Calculated properties

Within r²SCAN+rVV10, the (100) surface plane of tetragonal Cu3CoTi4 (I4mm) (d_slab = 8.6 Å) is found to have a work function Φ of 4.33 eV. Within SCAN+rVV10, the (11-20) surface of BaGaAl (P-6m2) (17.7 Å film) is found to have a work function Φ of 3.21 eV. Within PBEsol, the (100) surface plane of tetragonal Al2BaGe2 (I4/mmm) (d_slab = 4.3 Å) is found to have a work function Φ of 3.81 eV. The (001) surface of Ba2AuO4 (I4/mmm) (12.9 Å film) was studied in r2SCAN (remark: doubtful), where its work function Φ equals 3.07 eV. A (001) thin film of Bi4Sc5Se (around 15 Å in thickness, indices relative to the ordered structure's axes, outermost Bi exchanged for Sb) was studied in BLYP, where its work function Φ equals 3.57 eV. The (010) surface plane of orthorhombic WNb (Cmmm) (d_slab = 4.5 Å) was studied in r2SCAN, where its work function Φ equals 4.61 eV. Within rVV10, a sheet of TiSnSSe3 (Cm) (2 layers) (remark: doubtful) is found to have a work function Φ of 5.89 eV. Within r2SCAN, a (101) thin film of Co2BaSi2 (around 11 Å in thickness, indices relative to the ordered structure's axes, outermost Si exchanged for As) (remark: doubtful) is found to have a work function Φ of 4.25 eV. Within r²SCAN+rVV10, the (101) surface plane of tetragonal SnCoTi4 (P4/mcc) (d_slab = 6.0 Å) is found to have a work function Φ of 4.07 eV. The (100) surface plane of orthorhombic Sr3NaSb2H (Immm) (d_slab = 11.8 Å) was studied in HISS, where its work function Φ equals 3.30 eV. Within r2SCAN, the (010) surface plane of monoclinic SnPt2SrAs (P21/m) (d_slab = 4.5 Å) is found to have a work function Φ of 3.55 eV. Within r2SCAN, the (10-10) surface plane of hexagonal Zn3Pd2PtZr3 (P-62m) (d_slab = 6.2 Å) is found to have a work function Φ of 3.73 eV. The (101) surface plane of tetragonal Zn5Ag4Pd (P4/mmm) (d_slab = 9.1 Å) was studied in mBEEF, where its work function Φ equals 4.13 eV. Within r2SCAN, the (100) surface of AuSn4Sb2 (C2/m) (11.9 Å film) is found to have a work function Φ of 4.11 eV. The (010) surface plane of orthorhombic copper germanium sulfide (Imm2) (d_slab = 22.1 Å) was studied in PBEsol, where its work function Φ equals 4.82 eV. A (110) film of Co2ZnSi (about 11 Å thick (on the ordered crystal's own axes), with Ir for the outermost Co) was studied in r²SCAN-L, where its work function Φ equals 4.82 eV. The (101) surface of CoCuSn4 (P4/mmm) (3.6 Å film) was studied in HSE06 (remark: doubtful: the cells may be in different spin or electronic states, so their differences needn't come from the stated change), where its work function Φ equals 4.21 eV. The (100) surface plane of monoclinic Au8Pd2Y (C2/m) (d_slab = 7.2 Å) was studied in HSE06, where its work function Φ equals 4.77 eV. A (10-10) thin film of Al3IrNb2 (around 9 Å in thickness, indices relative to the ordered structure's axes, outermost Al exchanged for Ga) was studied in HISS, where its work function Φ equals 3.96 eV. Within HSE12, the (10-10) surface plane of hexagonal Ir3VCa2 (P63/mmc) (d_slab = 14.2 Å) is found to have a work function Φ of 3.09 eV. Within r2SCAN, the (100) surface plane of monoclinic Hf5CN4 (C2/m) (d_slab = 9.2 Å) is found to have a work function Φ of 3.98 eV. The (100) surface plane of tetragonal InIr2Hf (I4/mmm) (d_slab = 8.6 Å) was studied in r²SCAN+D3(BJ)+SOC, where its work function Φ equals 4.33 eV. Within HSE06, a (101) thin film of WTi2Si2 (around 11 Å in thickness, indices relative to the ordered structure's axes, outermost Ti exchanged for Zr) is found to have a work function Φ of 3.64 eV. Within HSE06, the (110) surface plane of tetragonal V2Ti (I4/mmm) (d_slab = 4.3 Å) is found to have a work function Φ of 4.43 eV. A 2D slab of triclinic TlHgF6 (P-1) (N = 2 layers) was studied in SOGGA, where its work function Φ equals 8.75 eV. Within r2SCAN, the (001) surface plane of orthorhombic SnCa2Ba (Cmcm) (d_slab = 4.5 Å) is found to have a work function Φ of 2.34 eV. Within r²SCAN+SOC, a (001) film of CoPt (about 7 Å thick) is found to have a work function Φ of 5.44 eV. The (001) surface plane of orthorhombic Zn2AgLa (Pnma) (d_slab = 15.3 Å) was studied in HISS, where its work function Φ equals 2.84 eV. The (11-20) surface plane of hexagonal PtLa2Se (P63/mmc) (d_slab = 10.3 Å) was studied in r2SCAN, where its work function Φ equals 2.80 eV. Within PBEsol, the (110) surface of YHfIr2 (P4/mmm) (9.1 Å film) is found to have a work function Φ of 3.93 eV. The (110) surface plane of tetragonal NiRuY2 (P4/mmm) (d_slab = 7.1 Å) was studied in r2SCAN, where its work function Φ equals 3.67 eV. A (110) thin film of gallium nitride (around 8 angstroms thick, outermost gallium swapped out for aluminum) was studied in vdW-DF3-opt1 (remark: doubtful), where its work function Φ equals 4.63 eV.